First-principles data

formula  space group  case  method  remark  result
pristine α-Al$_{2}$O$_{3}$(0001)  -  surface Al atom (bonded to 5 O; 0.7 Å below the adsorbate-free surface's top heavy atom) beside reacted InMe3 (split into CH3In (on O) and 2 × CH3 (on Al)), coverage 0.73 per nm²  r2SCAN+rVV10  other products may be lower  shortest Al–O bond 1.72 Å; largest bond length d(Al–O) 2.14 Å
CuAu-I ordered InGaAs$_{2}$  -  interstitial Na diffusion, an ordered alloy, path: the lowest for long-range travel within one plane, charge +1  r2SCAN meta-GGA  a rival form or path lies close; not checked against measurements  migration volume (positive if pressure raises the barrier) 3.4 Å^3; ∂E$_{m}$/∂ε$_{biax}$ in the (001) plane, tensile strain positive -10 meV/%; smallest (signed) strain coefficient of the migration barrier over all orientations, uniaxial tension along tetragonal [100] -33 meV/%; largest (most positive) strain coefficient of the migration barrier over all orientations, uniaxial tension along tetragonal [100] 23 meV/%
CH$_{3}$C(CH$_{2}$)CH$_{2}$ surface species on an Al$_{3}$Ta(110) slab with aluminum termination  -  -  RPBE//rev-vdW-DF2  the same calculation in rev-vdW-DF2 missed its lab check  formation energy relative to CH$_{4}$(g) and H$_{2}$(g) 3.74 eV
bond-breaking attack of water aided by F⁻ on the Si–Si bond of the Si model cluster Si(SiH$_{3}$)(OH)$_{2}$-SiH$_{3}$ in aqueous solution  -  3 further explicit waters, etchant at 1 mol/L, associative path  LC-ωPBE-D3(BJ)/SMD//B3LYP-D4  this method missed its lab check  G(reactant complex) − G(separated reactants) at 25 °C 13.7 kJ mol⁻¹; free energy of TS1 (Si–O formation with H transfer) relative to the isolated reactants at 25 °C 74.1 kJ mol⁻¹; ΔG of the first intermediate (adduct) vs. separated reactants at 25 °C 71.8 kJ mol⁻¹; Gibbs free energy of TS2 (Si–Si bond cleavage) relative to the separated reactants at 25 °C 82.7 kJ mol⁻¹; Gibbs free energy of the second intermediate (bond cleaved, new group on the central atom) relative to the separated reactants at 25 °C 60.9 kJ mol⁻¹; ΔG(TS3, 2 H transfers) vs. separated reactants at 25 °C 58.5 kJ mol⁻¹
neutral complex [Sb(C$_{2}$H$_{6}$O$_{7}$P$_{2}$)(OH)(H$_{2}$O)] in water  -  seesaw, singlet, ligand bound by 2 phosphoryl O, protonated at alcohol O and phosphoryl O ×2; ligand, in any protonation state: 1-hydroxyethane-1,1-diphosphonate  ωB97M-V/SMD//B3LYP-D4 with no outer waters  -  lowest Wiberg bond order from Sb to the ligand's phosphoryl O 0.48; highest Wiberg bond order from Sb to the ligand's phosphoryl O 0.56; Wiberg bond index (WBI) between Sb and the hydroxo ligand 0.69; Wiberg bond index for Sb–O(aqua) 0.24
hydrogenated amorphous silicon carbide (SiC:H) with 42% H (modelled as Si40C44H60)  -  one Ar atom  r2SCAN on r2SCAN+rVV10 geometries  not checked against measurements; the glass is a bond-switching model; in some cells the top is approximate, as no saddle converged  5-cell median of the bottleneck energy on the easiest permeation path through the glass, relative to the permeant in vacuum 2.44 eV; migration barrier from the lowest-energy site to the highest saddle point on the most favorable path through the glass, median across 5 simulation cells 2.03 eV
pristine W(110) compared with an amorphous Si$_{3}$N$_{4}$ surface carrying 4.3 NH$_{2}$ and 4.3 NH groups per nm²  -  initial uptake of Si2Cl6 after the inhibitor aniline (100 Pa; a full layer wherever it stays), precursor at 10 Pa  transition-state theory on r2SCAN+rVV10 (no better than guessing on published processes)  this method missed its lab check on sticking probabilities; first steps on ideal surfaces, not a film's selectivity; one patch of a glass that a learned potential made; the limits are for a further step that takes 1 s or no time; the slab has a lower form; this approach missed its lab check on selectivity; uptake on W(110) is rough  lower bound on log10(r$_{uptake}$ on W(110) / r$_{uptake}$ on Si$_{3}$N$_{4}$) at 550 °C -0.1; upper limit of the common logarithm of the uptake rate on W(110) divided by that on Si$_{3}$N$_{4}$, 550 °C 3.4
tetragonal SrCu$_{2}$Si$_{2}$  I4/mmm  r2SCAN structure  r2SCAN meta-GGA  -  average Fermi velocity 8.64 ×10⁵ m/s